Q: What does DD-r2SCAN give for substitutional Hf in diamond (C) (spin-polarized, total moment 1 μB at charge state +1 and 0 μB at charge state 0)?
A: The transition level above valence band (+1/0) is 0.63 eV and the transition level below conduction band (+1/0) is 4.96 eV.

Task: estimate the HSE06 hybrid DFT result for interstitial Cl in BN (F-43m) (remark: a lower state may be missing; the host's gap may be too narrow; this method missed its lab check).
Answer: transition level above valence band (+1/0) 3.42 eV and transition level below conduction band (+1/0) 2.37 eV

Q: What does DD-r2SCAN give for substitutional Hg in diamond-cubic Ge (spin-polarized, total moment 1 μB at charge state -1 and 0 μB at charge state -2)?
A: The transition level above valence band (-1/-2) is 0.32 eV and the transition level below conduction band (-1/-2) is 0.38 eV.
Measurements on Ge (Fd-3m) find a defect level above the valence band of 0.087 eV (for Hg, double acceptor, first level).

Task: estimate the DD-r2SCAN result for O-site P in MgO (Fm-3m) (spin-polarized, total moment 1 μB at charge state +4 and 0 μB at charge state +3) (remark: it has rearranged away from the named sites; one charge is never the lowest (negative U); an unsure charge correction).
Answer: transition level above valence band (+4/+3) 2.37 eV and transition level below conduction band (+4/+3) 6.25 eV

Q: What does HSE06 hybrid DFT give for substitutional Be in Si-I (lowest formation energy configuration for each q)?
A: The transition level above valence band (-1/-2) is 0.41 eV, the pressure coefficient of the transition level's height above the valence band (-1/-2) is -6 meV/GPa and the pressure coefficient of the transition level's depth below the conduction band (-1/-2) is -12 meV/GPa.

Task: estimate the rev-vdW-DF2 result for vacancy–substitutional complex V_S–Ti_W in a freestanding 2H-WS2 sheet (remark: depends on the cell's size; such values missed their lab check).
Answer: transition level above valence band (+1/0) -0.23 eV, transition level below conduction band (+1/0) 2.10 eV and transition level relative to the vacuum level (+1/0) -6.16 eV

Q: What does HSE06 hybrid DFT give for Zr-site C in ordered Hf0.5Zr0.5O2 (P21) (atomically ordered alloy) (remark: the host's gap may be too narrow)?
A: The transition level above valence band (0/-2) is 4.27 eV and the transition level below conduction band (0/-2) is 1.48 eV.

Q: What does r2SCAN with HSE06 band edges give for Y-site Ta in C-type Y2O3 (24d site, 6-fold O coordination, mean distance 2.28 Å) (remark: spin-orbit coupling matters here, and is left out; less sure for a partly filled d or f shell; the carriers may be the host's own; a charge may not be stable; the host's gap may be too narrow)?
A: The transition level above valence band (0/-1) is 5.15 eV and the transition level below conduction band (0/-1) is 0.51 eV.

Q: What does r2SCAN+rVV10 + SOC give for free-standing single layer of 1T-HfSe2 with one adsorbed hydrogen atom (remark: the same atoms are lower as another defect; such values missed their lab check)?
A: The transition level above valence band (+1/-1) is 0.62 eV, the transition level below conduction band (+1/-1) is 0.16 eV and the transition level relative to the vacuum level (+1/-1) is -5.09 eV.

Task: estimate the HSE06 hybrid DFT result for N-site As in β-Si3N4 (6h site, CN = 3 (Si), d_avg = 1.74 Å) (remark: the host's gap may be too narrow).
Answer: transition level above valence band (+2/0) 0.95 eV, transition level below conduction band (+2/0) 4.82 eV, transition level above valence band (0/-2) 4.92 eV and transition level below conduction band (0/-2) 0.85 eV

Task: estimate the DD-RSH-CAM + a hydrogenic model with r2SCAN's band mass result for Na at an interstitial site in wurtzite ZnO (P63mc) (remark: a lower state may be missing; the host's gap may be too wide; this method missed its lab check).
Answer: transition level above valence band (+1/0) 3.91 eV and transition level below conduction band (+1/0) 0.03 eV

Q: What does rev-vdW-DF2 give for the Se adatom defect in free-standing monolayer GaSe (remark: the same atoms are lower as another defect; such values missed their lab check)?
A: The transition level above valence band (-1/-2) is 2.56 eV, the transition level below conduction band (-1/-2) is -0.69 eV and the transition level relative to the vacuum level (-1/-2) is -3.46 eV.

Task: estimate the r2SCAN meta-GGA result for Li at an interstitial site adjacent to O-site N in monoclinic HfO2 (lowest formation energy configuration for each q) (remark: the pair may not be bound; its two charges lie on unlike sites or axes; not checked against measurements).
Answer: transition level above valence band (+2/0) 0.63 eV, pressure coefficient of the transition level's height above the valence band (+2/0) -3 meV/GPa and pressure coefficient of the transition level's depth below the conduction band (+2/0) 9 meV/GPa

Task: estimate the HSE06 hybrid DFT result for H at an interstitial site adjacent to Al-site B in wurtzite AlN (P63mc) (lowest formation energy configuration for each q) (remark: not checked against measurements).
Answer: transition level above valence band (+1/-1) 3.93 eV, pressure coefficient of the transition level's height above the valence band (+1/-1) 4 meV/GPa and pressure coefficient of the transition level's depth below the conduction band (+1/-1) 39 meV/GPa

Q: What does r2SCAN meta-GGA give for C at an interstitial site in alpha-Al2O3 (R-3c) (overall spin moment 0 μB when the defect charge is +2, 1 μB when it is +1, metastable arrangement when it is +2) (remark: the same atoms are lower as another defect; one charge is never the lowest (negative U); this method missed its lab check)?
A: The transition level above valence band (+2/+1) is 3.13 eV and the transition level below conduction band (+2/+1) is 4.02 eV.

Task: estimate the r2SCAN+rVV10 result for Fe_Mo in free-standing monolayer 2H-MoS2 (remark: such values missed their lab check).
Answer: transition level above valence band (0/-1) 1.36 eV, transition level below conduction band (0/-1) 0.41 eV, transition level relative to the vacuum level (0/-1) -4.80 eV, transition level above valence band (-1/-2) 2.23 eV, transition level below conduction band (-1/-2) -0.46 eV and transition level relative to the vacuum level (-1/-2) -3.93 eV

Task: estimate the DD-RSH-CAM result for Si-site Cu in ordered Ge0.25Si0.75 (P-4m2) (ordered alloy, Wyckoff 2g, site coordination 2 Si + 2 Ge, d_avg = 2.38 Å) (remark: may be too deep; less sure for a partly filled d or f shell; a charge may not be stable; this method missed its lab check).
Answer: transition level above valence band (-1/-2) 0.84 eV and transition level below conduction band (-1/-2) 0.05 eV

Task: estimate the dielectric-dependent range-separated hybrid r2SCAN result for an adatom of Cu on free-standing monolayer 2H-MoSe2 (remark: such values missed their lab check).
Answer: transition level above valence band (+1/0) 1.40 eV, transition level below conduction band (+1/0) 1.03 eV and transition level relative to the vacuum level (+1/0) -4.58 eV

Task: estimate the r2SCAN+rVV10 result for Ge_Sn defect in a free-standing SnO monolayer (remark: one charge is never the lowest in HSE06 (negative U); such values missed their lab check).
Answer: transition level above valence band (+1/0) 0.08 eV, transition level below conduction band (+1/0) 3.33 eV and transition level relative to the vacuum level (+1/0) -5.77 eV

Task: estimate the G0W0@r2SCAN + r2SCAN+rVV10 relaxation energies result for Na on W's site in 2H-WSe2 (P63/mmc) (remark: not converged with the cell's size; not checked against measurements).
Answer: transition level above valence band (0/-1) 0.52 eV and transition level above valence band (-1/-2) 0.93 eV

Task: estimate the r2SCAN+rVV10 on r2SCAN geometries result for an added Ru atom in a-Si:H (H content 10 at.%) (lowest-energy site per supercell, averaged over supercells) (remark: not checked against measurements; a learned potential made the glass; an electronic state is unsure).
Answer: transition level above valence band (0/-1) 0.69 eV

Q: What does G0W0@r2SCAN + r2SCAN+rVV10 relaxation energies give for P-site B in zinc-blende InP (remark: not converged with the cell's size; not checked against measurements)?
A: The transition level above valence band (-1/-2) is 0.63 eV.

Q: What does dielectric-dependent range-separated hybrid r2SCAN give for Br_Se point defect in suspended monolayer 1T-PtSe2 (remark: such values missed their lab check)?
A: The transition level above valence band (+1/0) is 1.21 eV, the transition level below conduction band (+1/0) is 1.26 eV, the transition level relative to the vacuum level (+1/0) is -5.23 eV, the transition level above valence band (0/-1) is 2.11 eV, the transition level below conduction band (0/-1) is 0.36 eV and the transition level relative to the vacuum level (0/-1) is -4.33 eV.

Task: estimate the HSE06 hybrid DFT result for O-site S in m-ZrO2 (oxygen site having 3 zirconium neighbours, mean distance 2.09 Å, excess of spin-up over spin-down worth 1 μB at charge +5 and 0 μB at charge +4, charge +4 relaxed to a metastable form) (remark: it has rearranged away from the named sites; one charge is never the lowest (negative U); an unsure charge correction; the host itself traps this carrier about as well).
Answer: transition level above valence band (+5/+4) 0.55 eV and transition level below conduction band (+5/+4) 4.74 eV

Q: What does HSE06 + a hydrogenic model with r2SCAN's band mass give for interstitial H in α-Ga2O3 (R-3c) (remark: the host's gap may be too narrow)?
A: The transition level above valence band (+1/0) is 4.62 eV and the transition level below conduction band (+1/0) is 0.02 eV.

Task: estimate the r2SCAN meta-GGA result for Cr on La's site in hexagonal La2O3 (P-3m1) (in its lowest form at each charge) (remark: not checked against measurements).
Answer: transition level above valence band (+1/0) 2.46 eV, pressure coefficient of the transition level's height above the valence band (+1/0) -17 meV/GPa and pressure coefficient of the transition level's depth below the conduction band (+1/0) 19 meV/GPa

Q: What does HSE06 + a hydrogenic model with r2SCAN's band mass give for Si-site B in zinc-blende Ge0.5Si0.5 (F-43m) (remark: not checked against measurements)?
A: The transition level above valence band (0/-1) is 0.03 eV and the transition level below conduction band (0/-1) is 1.06 eV.

Task: estimate the HSE06 hybrid DFT result for Ge-site Ti in argutite (GeO2) (spin-polarized, total moment 0 μB at charge state 0 and 1 μB at charge state -1).
Answer: transition level above valence band (0/-1) 3.56 eV and transition level below conduction band (0/-1) 0.21 eV

Task: estimate the r2SCAN meta-GGA result for O interstitial defect in amorphous InGaZnO4 (at a site where it rests at charge 0 as a peroxide ion, with O bonded to Ga at 1.86 Å, Ga at 2.25 Å, and O bonded to Zn at 1.92 Å) (remark: a learned potential made the glass; not checked against measurements, and a related check on crystals missed; one site in one model; includes a lasting rearrangement of the glass).
Answer: transition level above valence band (0/-2) 0.28 eV

Task: estimate the HSE06 on r2SCAN geometries result for an extra Be atom in hydrogenated amorphous silicon carbonitride (SiCN:H) with 39% H (mean over cells' lowest sites) (remark: not checked against measurements; the glass is a bond-switching model).
Answer: transition level above valence band (+2/0) 1.53 eV

Task: estimate the r2SCAN with HSE06 band edges result for Cr at an interstitial site in zinc-blende CdS (remark: a lower state may be missing; less sure for a partly filled d or f shell).
Answer: transition level above valence band (+2/+1) 1.05 eV and transition level below conduction band (+2/+1) 1.05 eV

Q: What does r2SCAN+rVV10 + SOC give for As_Se point defect in suspended monolayer 1T-ZrSe2 (remark: such values missed their lab check)?
A: The transition level above valence band (+1/-1) is -0.10 eV, the transition level below conduction band (+1/-1) is 0.79 eV and the transition level relative to the vacuum level (+1/-1) is -5.94 eV.